DFT results

[Boltzmann equation in r2SCAN, with Mg's mass set to 3] Li4Sr2MgSi2N6 (C2/m), temperature: 300, mass of: Mg, mass: 3.0: mean lattice thermal conductivity at 300 K by the Boltzmann equation in r2SCAN, with one element's mass changed = 2.83 W/(m K), lattice thermal conductivity in its best direction at 300 K by the Boltzmann equation in r2SCAN, with one element's mass changed = 3.54 W/(m K), lattice thermal conductivity in its worst direction at 300 K by the Boltzmann equation in r2SCAN, with one element's mass changed = 2.27 W/(m K), ratio of the best direction's lattice thermal conductivity to the worst's at 300 K by the Boltzmann equation in r2SCAN, with one element's mass changed = 1.56, mean lattice thermal conductivity with one isotope of each element at 300 K by the Boltzmann equation in r2SCAN, with one element's mass changed = 2.84 W/(m K), mean width of the phonons, as a share of their frequency, at 300 K by the Boltzmann equation in r2SCAN, with one element's mass changed = 4.60 %
[Boltzmann equation in r2SCAN, with O's mass set to 1] 9R-BaSiO₃, temperature: 300, mass of: O, mass: 1.0: mean lattice thermal conductivity at 300 K by the Boltzmann equation in r2SCAN, with one element's mass changed = 9.10 W/(m K), lattice thermal conductivity in its best direction at 300 K by the Boltzmann equation in r2SCAN, with one element's mass changed = 12.05 W/(m K), lattice thermal conductivity in its worst direction at 300 K by the Boltzmann equation in r2SCAN, with one element's mass changed = 7.62 W/(m K), ratio of the best direction's lattice thermal conductivity to the worst's at 300 K by the Boltzmann equation in r2SCAN, with one element's mass changed = 1.58, mean lattice thermal conductivity with one isotope of each element at 300 K by the Boltzmann equation in r2SCAN, with one element's mass changed = 9.20 W/(m K), mean width of the phonons, as a share of their frequency, at 300 K by the Boltzmann equation in r2SCAN, with one element's mass changed = 3.94 %
[Boltzmann equation in r2SCAN, with Cu's mass set to 27] AlCu₂BS₄ (#82), temperature: 300, mass of: Cu, mass: 27.0: mean lattice thermal conductivity at 300 K by the Boltzmann equation in r2SCAN, with one element's mass changed = 10.43 W/(m K), lattice thermal conductivity in its best direction at 300 K by the Boltzmann equation in r2SCAN, with one element's mass changed = 11.40 W/(m K), lattice thermal conductivity in its worst direction at 300 K by the Boltzmann equation in r2SCAN, with one element's mass changed = 9.95 W/(m K), ratio of the best direction's lattice thermal conductivity to the worst's at 300 K by the Boltzmann equation in r2SCAN, with one element's mass changed = 1.15, mean lattice thermal conductivity with one isotope of each element at 300 K by the Boltzmann equation in r2SCAN, with one element's mass changed = 10.50 W/(m K), mean width of the phonons, as a share of their frequency, at 300 K by the Boltzmann equation in r2SCAN, with one element's mass changed = 1.89 %
[Boltzmann equation in r2SCAN, with K's mass set to 132.9] Hf₅K₄O₁₂ (#164), temperature: 300, mass of: K, mass: 132.9: mean lattice thermal conductivity at 300 K by the Boltzmann equation in r2SCAN, with one element's mass changed = 3.17 W/(m K), lattice thermal conductivity in its best direction at 300 K by the Boltzmann equation in r2SCAN, with one element's mass changed = 3.67 W/(m K), lattice thermal conductivity in its worst direction at 300 K by the Boltzmann equation in r2SCAN, with one element's mass changed = 2.18 W/(m K), ratio of the best direction's lattice thermal conductivity to the worst's at 300 K by the Boltzmann equation in r2SCAN, with one element's mass changed = 1.68, mean lattice thermal conductivity with one isotope of each element at 300 K by the Boltzmann equation in r2SCAN, with one element's mass changed = 3.19 W/(m K), mean width of the phonons, as a share of their frequency, at 300 K by the Boltzmann equation in r2SCAN, with one element's mass changed = 2.78 %
[Boltzmann equation in r2SCAN, with F's mass set to 1] Cr2F5 (C2/c), temperature: 300, mass of: F, mass: 1.0 (remark: without scattering by spins): mean lattice thermal conductivity at 300 K by the Boltzmann equation in r2SCAN, with one element's mass changed = 19.71 W/(m K), lattice thermal conductivity in its best direction at 300 K by the Boltzmann equation in r2SCAN, with one element's mass changed = 27.21 W/(m K), lattice thermal conductivity in its worst direction at 300 K by the Boltzmann equation in r2SCAN, with one element's mass changed = 7.69 W/(m K), ratio of the best direction's lattice thermal conductivity to the worst's at 300 K by the Boltzmann equation in r2SCAN, with one element's mass changed = 3.54, mean lattice thermal conductivity with one isotope of each element at 300 K by the Boltzmann equation in r2SCAN, with one element's mass changed = 20.01 W/(m K), lattice thermal conductivity along a at 300 K by the Boltzmann equation in r2SCAN, with one element's mass changed = 7.80 W/(m K)
[Boltzmann equation in r2SCAN, with Al's mass set to 69.7] Cu2Al2TeS3 (C2), temperature: 300, mass of: Al, mass: 69.7: mean lattice thermal conductivity at 300 K by the Boltzmann equation in r2SCAN, with one element's mass changed = 6.90 W/(m K), lattice thermal conductivity in its best direction at 300 K by the Boltzmann equation in r2SCAN, with one element's mass changed = 7.69 W/(m K), lattice thermal conductivity in its worst direction at 300 K by the Boltzmann equation in r2SCAN, with one element's mass changed = 6.12 W/(m K), ratio of the best direction's lattice thermal conductivity to the worst's at 300 K by the Boltzmann equation in r2SCAN, with one element's mass changed = 1.26, mean lattice thermal conductivity with one isotope of each element at 300 K by the Boltzmann equation in r2SCAN, with one element's mass changed = 6.95 W/(m K), mean width of the phonons, as a share of their frequency, at 300 K by the Boltzmann equation in r2SCAN, with one element's mass changed = 3.40 %
[Boltzmann equation in r2SCAN, with Cd's mass set to 200.6] BeCd₂Te₃ (#36), temperature: 300, mass of: Cd, mass: 200.6: mean lattice thermal conductivity at 300 K by the Boltzmann equation in r2SCAN, with one element's mass changed = 3.35 W/(m K), lattice thermal conductivity in its best direction at 300 K by the Boltzmann equation in r2SCAN, with one element's mass changed = 3.52 W/(m K), lattice thermal conductivity in its worst direction at 300 K by the Boltzmann equation in r2SCAN, with one element's mass changed = 3.21 W/(m K), ratio of the best direction's lattice thermal conductivity to the worst's at 300 K by the Boltzmann equation in r2SCAN, with one element's mass changed = 1.10, mean lattice thermal conductivity with one isotope of each element at 300 K by the Boltzmann equation in r2SCAN, with one element's mass changed = 3.40 W/(m K), mean width of the phonons, as a share of their frequency, at 300 K by the Boltzmann equation in r2SCAN, with one element's mass changed = 1.22 %
[Boltzmann equation in r2SCAN+rVV10, with Hg's mass set to 24.3] HgMgTe₂ (#122), temperature: 300, mass of: Hg, mass: 24.3: mean lattice thermal conductivity at 300 K by the Boltzmann equation in r2SCAN, with one element's mass changed = 1.91 W/(m K), lattice thermal conductivity in its best direction at 300 K by the Boltzmann equation in r2SCAN, with one element's mass changed = 1.98 W/(m K), lattice thermal conductivity in its worst direction at 300 K by the Boltzmann equation in r2SCAN, with one element's mass changed = 1.77 W/(m K), ratio of the best direction's lattice thermal conductivity to the worst's at 300 K by the Boltzmann equation in r2SCAN, with one element's mass changed = 1.12, mean lattice thermal conductivity with one isotope of each element at 300 K by the Boltzmann equation in r2SCAN, with one element's mass changed = 1.93 W/(m K), mean width of the phonons, as a share of their frequency, at 300 K by the Boltzmann equation in r2SCAN, with one element's mass changed = 4.55 %
[Boltzmann equation in r2SCAN+D4, with Lu's mass set to 45] LuSbS₃ (#11), temperature: 300, mass of: Lu, mass: 45.0: mean lattice thermal conductivity at 300 K by the Boltzmann equation in r2SCAN, with one element's mass changed = 4.71 W/(m K), lattice thermal conductivity in its best direction at 300 K by the Boltzmann equation in r2SCAN, with one element's mass changed = 8.28 W/(m K), lattice thermal conductivity in its worst direction at 300 K by the Boltzmann equation in r2SCAN, with one element's mass changed = 1.04 W/(m K), ratio of the best direction's lattice thermal conductivity to the worst's at 300 K by the Boltzmann equation in r2SCAN, with one element's mass changed = 8.00, mean lattice thermal conductivity with one isotope of each element at 300 K by the Boltzmann equation in r2SCAN, with one element's mass changed = 4.73 W/(m K), mean width of the phonons, as a share of their frequency, at 300 K by the Boltzmann equation in r2SCAN, with one element's mass changed = 1.66 %
[Boltzmann equation in r2SCAN, with Na's mass set to 85] InNaS₂ (#166), temperature: 300, mass of: Na, mass: 85.0: mean lattice thermal conductivity at 300 K by the Boltzmann equation in r2SCAN, with one element's mass changed = 2.57 W/(m K), lattice thermal conductivity in its best direction at 300 K by the Boltzmann equation in r2SCAN, with one element's mass changed = 2.93 W/(m K), lattice thermal conductivity in its worst direction at 300 K by the Boltzmann equation in r2SCAN, with one element's mass changed = 1.86 W/(m K), ratio of the best direction's lattice thermal conductivity to the worst's at 300 K by the Boltzmann equation in r2SCAN, with one element's mass changed = 1.57, mean lattice thermal conductivity with one isotope of each element at 300 K by the Boltzmann equation in r2SCAN, with one element's mass changed = 2.57 W/(m K), mean width of the phonons, as a share of their frequency, at 300 K by the Boltzmann equation in r2SCAN, with one element's mass changed = 4.35 %
[Boltzmann equation in r2SCAN+rVV10, with Li's mass set to 107.9] SnAlLiSe₄ (#82), temperature: 300, mass of: Li, mass: 107.9: mean lattice thermal conductivity at 300 K by the Boltzmann equation in r2SCAN, with one element's mass changed = 2.85 W/(m K), lattice thermal conductivity in its best direction at 300 K by the Boltzmann equation in r2SCAN, with one element's mass changed = 3.59 W/(m K), lattice thermal conductivity in its worst direction at 300 K by the Boltzmann equation in r2SCAN, with one element's mass changed = 2.48 W/(m K), ratio of the best direction's lattice thermal conductivity to the worst's at 300 K by the Boltzmann equation in r2SCAN, with one element's mass changed = 1.45, mean lattice thermal conductivity with one isotope of each element at 300 K by the Boltzmann equation in r2SCAN, with one element's mass changed = 2.91 W/(m K), mean width of the phonons, as a share of their frequency, at 300 K by the Boltzmann equation in r2SCAN, with one element's mass changed = 1.71 %
[Boltzmann equation in r2SCAN, with Zn's mass set to 24.3] trirutile Ta₂ZnO₆, temperature: 300, mass of: Zn, mass: 24.3: mean lattice thermal conductivity at 300 K by the Boltzmann equation in r2SCAN, with one element's mass changed = 4.87 W/(m K), lattice thermal conductivity in its best direction at 300 K by the Boltzmann equation in r2SCAN, with one element's mass changed = 5.13 W/(m K), lattice thermal conductivity in its worst direction at 300 K by the Boltzmann equation in r2SCAN, with one element's mass changed = 4.34 W/(m K), ratio of the best direction's lattice thermal conductivity to the worst's at 300 K by the Boltzmann equation in r2SCAN, with one element's mass changed = 1.18, mean lattice thermal conductivity with one isotope of each element at 300 K by the Boltzmann equation in r2SCAN, with one element's mass changed = 4.88 W/(m K), mean width of the phonons, as a share of their frequency, at 300 K by the Boltzmann equation in r2SCAN, with one element's mass changed = 4.32 %
[Boltzmann equation in r2SCAN, with N's mass set to 56] InHf₂N (#194), temperature: 300, mass of: N, mass: 56.0 (remark: without scattering by electrons; metallic, and in good metals electrons carry most of the heat; the lattice part leaves out scattering by electrons, so may be too high): mean lattice thermal conductivity at 300 K by the Boltzmann equation in r2SCAN, with one element's mass changed = 13.77 W/(m K), lattice thermal conductivity in its best direction at 300 K by the Boltzmann equation in r2SCAN, with one element's mass changed = 16.30 W/(m K), lattice thermal conductivity in its worst direction at 300 K by the Boltzmann equation in r2SCAN, with one element's mass changed = 8.71 W/(m K), ratio of the best direction's lattice thermal conductivity to the worst's at 300 K by the Boltzmann equation in r2SCAN, with one element's mass changed = 1.87, mean lattice thermal conductivity with one isotope of each element at 300 K by the Boltzmann equation in r2SCAN, with one element's mass changed = 13.96 W/(m K), lattice thermal conductivity along a at 300 K by the Boltzmann equation in r2SCAN, with one element's mass changed = 16.30 W/(m K)
[Boltzmann equation in r2SCAN+rVV10, with Al's mass set to 69.7] Al₂InP₃ (#9), temperature: 300, mass of: Al, mass: 69.7: mean lattice thermal conductivity at 300 K by the Boltzmann equation in r2SCAN, with one element's mass changed = 37.86 W/(m K), lattice thermal conductivity in its best direction at 300 K by the Boltzmann equation in r2SCAN, with one element's mass changed = 40.44 W/(m K), lattice thermal conductivity in its worst direction at 300 K by the Boltzmann equation in r2SCAN, with one element's mass changed = 36.03 W/(m K), ratio of the best direction's lattice thermal conductivity to the worst's at 300 K by the Boltzmann equation in r2SCAN, with one element's mass changed = 1.12, mean lattice thermal conductivity with one isotope of each element at 300 K by the Boltzmann equation in r2SCAN, with one element's mass changed = 38.04 W/(m K), mean width of the phonons, as a share of their frequency, at 300 K by the Boltzmann equation in r2SCAN, with one element's mass changed = 0.39 %
[Boltzmann equation in r2SCAN, with Mg's mass set to 109.8] normal spinel Al₂MgO₄, temperature: 300, grain: 20, mass of: Mg, mass: 109.8: mean lattice thermal conductivity at 300 K by the Boltzmann equation in r2SCAN, with one element's mass changed = 26.91 W/(m K), lattice thermal conductivity in its best direction at 300 K by the Boltzmann equation in r2SCAN, with one element's mass changed = 26.91 W/(m K), lattice thermal conductivity in its worst direction at 300 K by the Boltzmann equation in r2SCAN, with one element's mass changed = 26.91 W/(m K), ratio of the best direction's lattice thermal conductivity to the worst's at 300 K by the Boltzmann equation in r2SCAN, with one element's mass changed = 1.00, mean lattice thermal conductivity with one isotope of each element at 300 K by the Boltzmann equation in r2SCAN, with one element's mass changed = 28.88 W/(m K), mean width of the phonons, as a share of their frequency, at 300 K by the Boltzmann equation in r2SCAN, with one element's mass changed = 0.90 %
[Boltzmann equation in r2SCAN+rVV10, with Cd's mass set to 24.3] Cd₂Mg₂Te₃Se (#5), temperature: 300, mass of: Cd, mass: 24.3: mean lattice thermal conductivity at 300 K by the Boltzmann equation in r2SCAN, with one element's mass changed = 6.85 W/(m K), lattice thermal conductivity in its best direction at 300 K by the Boltzmann equation in r2SCAN, with one element's mass changed = 7.12 W/(m K), lattice thermal conductivity in its worst direction at 300 K by the Boltzmann equation in r2SCAN, with one element's mass changed = 6.43 W/(m K), ratio of the best direction's lattice thermal conductivity to the worst's at 300 K by the Boltzmann equation in r2SCAN, with one element's mass changed = 1.11, mean lattice thermal conductivity with one isotope of each element at 300 K by the Boltzmann equation in r2SCAN, with one element's mass changed = 7.01 W/(m K), mean width of the phonons, as a share of their frequency, at 300 K by the Boltzmann equation in r2SCAN, with one element's mass changed = 1.38 %
[Boltzmann equation in r2SCAN+rVV10, with Mg's mass set to 112.4] Mg₂TeSe (#160), temperature: 300, mass of: Mg, mass: 112.4: mean lattice thermal conductivity at 300 K by the Boltzmann equation in r2SCAN, with one element's mass changed = 7.27 W/(m K), lattice thermal conductivity in its best direction at 300 K by the Boltzmann equation in r2SCAN, with one element's mass changed = 7.54 W/(m K), lattice thermal conductivity in its worst direction at 300 K by the Boltzmann equation in r2SCAN, with one element's mass changed = 6.73 W/(m K), ratio of the best direction's lattice thermal conductivity to the worst's at 300 K by the Boltzmann equation in r2SCAN, with one element's mass changed = 1.12, mean lattice thermal conductivity with one isotope of each element at 300 K by the Boltzmann equation in r2SCAN, with one element's mass changed = 7.59 W/(m K), mean width of the phonons, as a share of their frequency, at 300 K by the Boltzmann equation in r2SCAN, with one element's mass changed = 1.27 %
[Boltzmann equation in r2SCAN, with Ta's mass set to 112.4] sulvanite-type TaCu₃S₄, temperature: 300, mass of: Ta, mass: 112.4: mean lattice thermal conductivity at 300 K by the Boltzmann equation in r2SCAN, with one element's mass changed = 4.67 W/(m K), lattice thermal conductivity in its best direction at 300 K by the Boltzmann equation in r2SCAN, with one element's mass changed = 4.67 W/(m K), lattice thermal conductivity in its worst direction at 300 K by the Boltzmann equation in r2SCAN, with one element's mass changed = 4.67 W/(m K), ratio of the best direction's lattice thermal conductivity to the worst's at 300 K by the Boltzmann equation in r2SCAN, with one element's mass changed = 1.00, mean lattice thermal conductivity with one isotope of each element at 300 K by the Boltzmann equation in r2SCAN, with one element's mass changed = 4.71 W/(m K), mean width of the phonons, as a share of their frequency, at 300 K by the Boltzmann equation in r2SCAN, with one element's mass changed = 2.32 %
[Boltzmann equation in r2SCAN+rVV10, with Mg's mass set to 112.4] Mg4TeSe3 (Pmn21), temperature: 300, mass of: Mg, mass: 112.4: mean lattice thermal conductivity at 300 K by the Boltzmann equation in r2SCAN, with one element's mass changed = 6.59 W/(m K), lattice thermal conductivity in its best direction at 300 K by the Boltzmann equation in r2SCAN, with one element's mass changed = 6.94 W/(m K), lattice thermal conductivity in its worst direction at 300 K by the Boltzmann equation in r2SCAN, with one element's mass changed = 6.38 W/(m K), ratio of the best direction's lattice thermal conductivity to the worst's at 300 K by the Boltzmann equation in r2SCAN, with one element's mass changed = 1.09, mean lattice thermal conductivity with one isotope of each element at 300 K by the Boltzmann equation in r2SCAN, with one element's mass changed = 6.85 W/(m K), mean width of the phonons, as a share of their frequency, at 300 K by the Boltzmann equation in r2SCAN, with one element's mass changed = 1.29 %
[Boltzmann equation in r2SCAN+rVV10, with Al's mass set to 115] AlGeTe3 (P-31m), temperature: 300, mass of: Al, mass: 115.0: mean lattice thermal conductivity at 300 K by the Boltzmann equation in r2SCAN, with one element's mass changed = 2.87 W/(m K), lattice thermal conductivity in its best direction at 300 K by the Boltzmann equation in r2SCAN, with one element's mass changed = 3.84 W/(m K), lattice thermal conductivity in its worst direction at 300 K by the Boltzmann equation in r2SCAN, with one element's mass changed = 0.92 W/(m K), ratio of the best direction's lattice thermal conductivity to the worst's at 300 K by the Boltzmann equation in r2SCAN, with one element's mass changed = 4.15, mean lattice thermal conductivity with one isotope of each element at 300 K by the Boltzmann equation in r2SCAN, with one element's mass changed = 2.90 W/(m K), mean width of the phonons, as a share of their frequency, at 300 K by the Boltzmann equation in r2SCAN, with one element's mass changed = 1.85 %
[Boltzmann equation in r2SCAN+rVV10, with Pt's mass set to 106.4] PtK₂O₂ (#71), temperature: 300, mass of: Pt, mass: 106.4: mean lattice thermal conductivity at 300 K by the Boltzmann equation in r2SCAN, with one element's mass changed = 14.11 W/(m K), lattice thermal conductivity in its best direction at 300 K by the Boltzmann equation in r2SCAN, with one element's mass changed = 31.74 W/(m K), lattice thermal conductivity in its worst direction at 300 K by the Boltzmann equation in r2SCAN, with one element's mass changed = 4.46 W/(m K), ratio of the best direction's lattice thermal conductivity to the worst's at 300 K by the Boltzmann equation in r2SCAN, with one element's mass changed = 7.11, mean lattice thermal conductivity with one isotope of each element at 300 K by the Boltzmann equation in r2SCAN, with one element's mass changed = 14.25 W/(m K), mean width of the phonons, as a share of their frequency, at 300 K by the Boltzmann equation in r2SCAN, with one element's mass changed = 1.53 %
[Boltzmann equation in r2SCAN+rVV10, with Li's mass set to 2] MgLi₂H₄ (#55), temperature: 300, mass of: Li, mass: 2.0: mean lattice thermal conductivity at 300 K by the Boltzmann equation in r2SCAN, with one element's mass changed = 10.13 W/(m K), lattice thermal conductivity in its best direction at 300 K by the Boltzmann equation in r2SCAN, with one element's mass changed = 15.01 W/(m K), lattice thermal conductivity in its worst direction at 300 K by the Boltzmann equation in r2SCAN, with one element's mass changed = 7.49 W/(m K), ratio of the best direction's lattice thermal conductivity to the worst's at 300 K by the Boltzmann equation in r2SCAN, with one element's mass changed = 2.00, mean lattice thermal conductivity with one isotope of each element at 300 K by the Boltzmann equation in r2SCAN, with one element's mass changed = 10.56 W/(m K), mean width of the phonons, as a share of their frequency, at 300 K by the Boltzmann equation in r2SCAN, with one element's mass changed = 5.24 %
[Boltzmann equation in r2SCAN, with Te's mass set to 79] Mg₂OTe (#59), temperature: 300, mass of: Te, mass: 79.0: mean lattice thermal conductivity at 300 K by the Boltzmann equation in r2SCAN, with one element's mass changed = 4.86 W/(m K), lattice thermal conductivity in its best direction at 300 K by the Boltzmann equation in r2SCAN, with one element's mass changed = 6.45 W/(m K), lattice thermal conductivity in its worst direction at 300 K by the Boltzmann equation in r2SCAN, with one element's mass changed = 3.10 W/(m K), ratio of the best direction's lattice thermal conductivity to the worst's at 300 K by the Boltzmann equation in r2SCAN, with one element's mass changed = 2.08, mean lattice thermal conductivity with one isotope of each element at 300 K by the Boltzmann equation in r2SCAN, with one element's mass changed = 4.94 W/(m K), mean width of the phonons, as a share of their frequency, at 300 K by the Boltzmann equation in r2SCAN, with one element's mass changed = 3.19 %
[Boltzmann equation in r2SCAN, with Ba's mass set to 87.6] Zr₄Sr₃BaO₁₂ (#6), temperature: 300, mass of: Ba, mass: 87.6: mean lattice thermal conductivity at 300 K by the Boltzmann equation in r2SCAN, with one element's mass changed = 2.60 W/(m K), lattice thermal conductivity in its best direction at 300 K by the Boltzmann equation in r2SCAN, with one element's mass changed = 2.74 W/(m K), lattice thermal conductivity in its worst direction at 300 K by the Boltzmann equation in r2SCAN, with one element's mass changed = 2.40 W/(m K), ratio of the best direction's lattice thermal conductivity to the worst's at 300 K by the Boltzmann equation in r2SCAN, with one element's mass changed = 1.14, mean lattice thermal conductivity with one isotope of each element at 300 K by the Boltzmann equation in r2SCAN, with one element's mass changed = 2.61 W/(m K), mean width of the phonons, as a share of their frequency, at 300 K by the Boltzmann equation in r2SCAN, with one element's mass changed = 3.71 %
[Boltzmann equation in r2SCAN, with Si's mass set to 73] Y₂SiTe (#166), temperature: 300, mass of: Si, mass: 73.0 (remark: without scattering by electrons; metallic, and in good metals electrons carry most of the heat; the lattice part leaves out scattering by electrons, so may be too high): mean lattice thermal conductivity at 300 K by the Boltzmann equation in r2SCAN, with one element's mass changed = 13.07 W/(m K), lattice thermal conductivity in its best direction at 300 K by the Boltzmann equation in r2SCAN, with one element's mass changed = 13.19 W/(m K), lattice thermal conductivity in its worst direction at 300 K by the Boltzmann equation in r2SCAN, with one element's mass changed = 13.02 W/(m K), ratio of the best direction's lattice thermal conductivity to the worst's at 300 K by the Boltzmann equation in r2SCAN, with one element's mass changed = 1.01, mean lattice thermal conductivity with one isotope of each element at 300 K by the Boltzmann equation in r2SCAN, with one element's mass changed = 13.70 W/(m K), lattice thermal conductivity along a at 300 K by the Boltzmann equation in r2SCAN, with one element's mass changed = 13.02 W/(m K)
[Boltzmann equation in r2SCAN, with Mg's mass set to 65.4] Mg4TeSe2S (I-42m), temperature: 300, mass of: Mg, mass: 65.4: mean lattice thermal conductivity at 300 K by the Boltzmann equation in r2SCAN, with one element's mass changed = 8.82 W/(m K), lattice thermal conductivity in its best direction at 300 K by the Boltzmann equation in r2SCAN, with one element's mass changed = 8.89 W/(m K), lattice thermal conductivity in its worst direction at 300 K by the Boltzmann equation in r2SCAN, with one element's mass changed = 8.66 W/(m K), ratio of the best direction's lattice thermal conductivity to the worst's at 300 K by the Boltzmann equation in r2SCAN, with one element's mass changed = 1.03, mean lattice thermal conductivity with one isotope of each element at 300 K by the Boltzmann equation in r2SCAN, with one element's mass changed = 9.22 W/(m K), mean width of the phonons, as a share of their frequency, at 300 K by the Boltzmann equation in r2SCAN, with one element's mass changed = 0.95 %
[Boltzmann equation in r2SCAN+rVV10, with Cd's mass set to 200.6] CdMgSe₂ (#122), temperature: 300, mass of: Cd, mass: 200.6: mean lattice thermal conductivity at 300 K by the Boltzmann equation in r2SCAN, with one element's mass changed = 3.93 W/(m K), lattice thermal conductivity in its best direction at 300 K by the Boltzmann equation in r2SCAN, with one element's mass changed = 3.94 W/(m K), lattice thermal conductivity in its worst direction at 300 K by the Boltzmann equation in r2SCAN, with one element's mass changed = 3.93 W/(m K), ratio of the best direction's lattice thermal conductivity to the worst's at 300 K by the Boltzmann equation in r2SCAN, with one element's mass changed = 1.00, mean lattice thermal conductivity with one isotope of each element at 300 K by the Boltzmann equation in r2SCAN, with one element's mass changed = 4.02 W/(m K), mean width of the phonons, as a share of their frequency, at 300 K by the Boltzmann equation in r2SCAN, with one element's mass changed = 1.44 %
[Boltzmann equation in r2SCAN, with Bi's mass set to 118.7] antiperovskite Ca3BiN (Pm-3m), temperature: 300, grain: 50, mass of: Bi, mass: 118.7: mean lattice thermal conductivity at 300 K by the Boltzmann equation in r2SCAN, with one element's mass changed = 6.87 W/(m K), lattice thermal conductivity in its best direction at 300 K by the Boltzmann equation in r2SCAN, with one element's mass changed = 6.87 W/(m K), lattice thermal conductivity in its worst direction at 300 K by the Boltzmann equation in r2SCAN, with one element's mass changed = 6.87 W/(m K), ratio of the best direction's lattice thermal conductivity to the worst's at 300 K by the Boltzmann equation in r2SCAN, with one element's mass changed = 1.00, mean lattice thermal conductivity with one isotope of each element at 300 K by the Boltzmann equation in r2SCAN, with one element's mass changed = 6.98 W/(m K), mean width of the phonons, as a share of their frequency, at 300 K by the Boltzmann equation in r2SCAN, with one element's mass changed = 1.83 %
[Boltzmann equation in r2SCAN, with S's mass set to 127.6] Be₂TeS (#122), temperature: 300, grain: 20, mass of: S, mass: 127.6: mean lattice thermal conductivity at 300 K by the Boltzmann equation in r2SCAN, with one element's mass changed = 51.93 W/(m K), lattice thermal conductivity in its best direction at 300 K by the Boltzmann equation in r2SCAN, with one element's mass changed = 52.49 W/(m K), lattice thermal conductivity in its worst direction at 300 K by the Boltzmann equation in r2SCAN, with one element's mass changed = 50.83 W/(m K), ratio of the best direction's lattice thermal conductivity to the worst's at 300 K by the Boltzmann equation in r2SCAN, with one element's mass changed = 1.03, mean lattice thermal conductivity with one isotope of each element at 300 K by the Boltzmann equation in r2SCAN, with one element's mass changed = 63.95 W/(m K), mean width of the phonons, as a share of their frequency, at 300 K by the Boltzmann equation in r2SCAN, with one element's mass changed = 0.50 %
[Boltzmann equation in r2SCAN, with N's mass set to 28] ThZnAsN (P4/nmm), temperature: 300, grain: 20, mass of: N, mass: 28.0: mean lattice thermal conductivity at 300 K by the Boltzmann equation in r2SCAN, with one element's mass changed = 7.10 W/(m K), lattice thermal conductivity in its best direction at 300 K by the Boltzmann equation in r2SCAN, with one element's mass changed = 9.51 W/(m K), lattice thermal conductivity in its worst direction at 300 K by the Boltzmann equation in r2SCAN, with one element's mass changed = 2.28 W/(m K), ratio of the best direction's lattice thermal conductivity to the worst's at 300 K by the Boltzmann equation in r2SCAN, with one element's mass changed = 4.17, mean lattice thermal conductivity with one isotope of each element at 300 K by the Boltzmann equation in r2SCAN, with one element's mass changed = 7.14 W/(m K), mean width of the phonons, as a share of their frequency, at 300 K by the Boltzmann equation in r2SCAN, with one element's mass changed = 1.90 %
[Boltzmann equation in r2SCAN, with Pb's mass set to 87.6] PbSb₂O₆ (#162), temperature: 300, mass of: Pb, mass: 87.6: mean lattice thermal conductivity at 300 K by the Boltzmann equation in r2SCAN, with one element's mass changed = 7.41 W/(m K), lattice thermal conductivity in its best direction at 300 K by the Boltzmann equation in r2SCAN, with one element's mass changed = 9.27 W/(m K), lattice thermal conductivity in its worst direction at 300 K by the Boltzmann equation in r2SCAN, with one element's mass changed = 3.69 W/(m K), ratio of the best direction's lattice thermal conductivity to the worst's at 300 K by the Boltzmann equation in r2SCAN, with one element's mass changed = 2.52, mean lattice thermal conductivity with one isotope of each element at 300 K by the Boltzmann equation in r2SCAN, with one element's mass changed = 7.44 W/(m K), mean width of the phonons, as a share of their frequency, at 300 K by the Boltzmann equation in r2SCAN, with one element's mass changed = 1.21 %
[Boltzmann equation in r2SCAN, with Ga's mass set to 27] GaAlP2 (P-4m2), temperature: 300, grain: 20, mass of: Ga, mass: 27.0: mean lattice thermal conductivity at 300 K by the Boltzmann equation in r2SCAN, with one element's mass changed = 96.65 W/(m K), lattice thermal conductivity in its best direction at 300 K by the Boltzmann equation in r2SCAN, with one element's mass changed = 97.83 W/(m K), lattice thermal conductivity in its worst direction at 300 K by the Boltzmann equation in r2SCAN, with one element's mass changed = 94.29 W/(m K), ratio of the best direction's lattice thermal conductivity to the worst's at 300 K by the Boltzmann equation in r2SCAN, with one element's mass changed = 1.04, mean lattice thermal conductivity with one isotope of each element at 300 K by the Boltzmann equation in r2SCAN, with one element's mass changed = 98.23 W/(m K), mean width of the phonons, as a share of their frequency, at 300 K by the Boltzmann equation in r2SCAN, with one element's mass changed = 0.29 %